{"formula": "(100) Mg2TiTa3O12 surface", "sg": "Cmm2, orthorhombic", "xc": "r2SCAN meta-GGA", "work function [eV]": 8.0}
{"formula": "Sr2ThC6", "sg": "C2/c", "case": "(100) surface", "xc": "r²SCAN+rVV10", "work function [eV]": 3.9}
{"formula": "Ti2Rh", "sg": "I4/mmm", "case": "(110) surface", "xc": "DFT (PBE)", "work function [eV]": 4.2}
{"formula": "(110) Li2PtBi surface", "sg": "F-43m, cubic", "xc": "r²SCAN+rVV10", "work function [eV]": 4.0}
{"formula": "(101) Ca2Pt surface", "sg": "Pnnm, orthorhombic", "xc": "DFT (PBE)", "work function [eV]": 2.9}
{"formula": "Li2La2Ge3", "sg": "Cmcm", "case": "(021) surface", "xc": "DFT (PBE)", "work function [eV]": 3.0}
{"formula": "(100) CaPdSi3 surface", "sg": "I4mm, tetragonal", "xc": "r2SCAN meta-GGA", "work function [eV]": 4.0}
{"formula": "(001) Th2Ge2As surface", "sg": "I4/mmm, tetragonal", "xc": "r²SCAN+rVV10", "work function [eV]": 3.3}
{"formula": "(112) MgNiGa2 surface", "sg": "Cmcm, orthorhombic", "case": "spin polarization neglected", "xc": "r2SCAN meta-GGA", "work function [eV]": 4.2}
{"formula": "BaSrPt2", "sg": "Pmmn", "case": "(001) surface", "xc": "r²SCAN+rVV10", "work function [eV]": 2.1}
{"formula": "(10-11) AlB2-type plutonium diboride surface", "sg": "P6/mmm, hexagonal", "xc": "DFT (PBE)", "work function [eV]": 2.8}
{"formula": "(010) KBaPt surface", "sg": "Cmcm, orthorhombic", "xc": "DFT (PBE)", "work function [eV]": 2.5}
{"formula": "ThSi2", "sg": "P6/mmm", "case": "(20-21) surface", "xc": "DFT (PBE)", "work function [eV]": 3.9}
{"formula": "(111) Rh3P2 surface", "sg": "P-4m2, tetragonal", "xc": "r2SCAN meta-GGA", "work function [eV]": 4.9}
{"formula": "(110) full-Heusler Ni2ZrSn surface", "case": "spin polarization neglected", "xc": "r2SCAN meta-GGA", "work function [eV]": 4.0}
{"formula": "(010) BaAg surface", "sg": "Pnma, orthorhombic", "xc": "r2SCAN meta-GGA", "work function [eV]": 2.4}
{"formula": "(11-1) ThP2 surface", "sg": "P2_1/m, monoclinic", "xc": "r²SCAN+rVV10", "work function [eV]": 3.8}
{"formula": "TbCo2Si2", "sg": "I4/mmm", "case": "(001) surface, another cut, no spin", "xc": "r2SCAN meta-GGA", "work function [eV]": 2.7}
{"formula": "(001) Nb3Rh2Bi2 surface", "sg": "P4/mmm, tetragonal", "xc": "r²SCAN+rVV10", "work function [eV]": 4.0}
{"formula": "(001) LuHfPt2 surface", "sg": "Pmmn, orthorhombic", "xc": "r²SCAN+rVV10", "work function [eV]": 3.6}
{"formula": "(001) LiMo4B4 surface", "sg": "P-4m2, tetragonal", "xc": "r²SCAN+rVV10", "work function [eV]": 3.0}
{"formula": "(110) LiNiIn2 surface", "sg": "Fm-3m, cubic", "case": "spin polarization neglected", "xc": "r²SCAN+rVV10", "work function [eV]": 3.8}
{"formula": "(0001) AlB2-type BaGa2 surface", "xc": "DFT (PBE)", "work function [eV]": 1.5}
{"formula": "LuAcPt", "sg": "P4/nmm", "case": "(001) surface", "xc": "r²SCAN+rVV10", "work function [eV]": 2.6}
{"formula": "(111) LaPt3 surface", "sg": "Pm-3m, cubic", "xc": "r2SCAN meta-GGA", "work function [eV]": 3.7}
{"formula": "(110) ZrGa2 surface", "sg": "Cmmm, orthorhombic", "xc": "r2SCAN meta-GGA", "work function [eV]": 4.5}
{"formula": "(010) Sr2CuNiN2 surface", "sg": "Pmmm, orthorhombic", "case": "spin polarization neglected", "xc": "r2SCAN meta-GGA", "work function [eV]": 2.3}
{"formula": "(110) Ac2NiCu surface", "sg": "Fm-3m, cubic", "case": "spin polarization neglected", "xc": "r2SCAN meta-GGA", "work function [eV]": 2.6}
{"formula": "(100) BaAuBi surface", "sg": "F-43m, cubic", "xc": "DFT (PBE)", "work function [eV]": 3.3}
{"formula": "(211) NbTc surface", "sg": "Pm-3m, cubic", "xc": "DFT (PBE)", "work function [eV]": 3.8}
{"formula": "(001) AuZr3N2 surface", "sg": "Cmcm, orthorhombic", "xc": "r2SCAN meta-GGA", "work function [eV]": 3.3}
{"formula": "(110) NbRe surface", "sg": "Pm-3m, cubic", "xc": "DFT (PBE)", "work function [eV]": 4.6}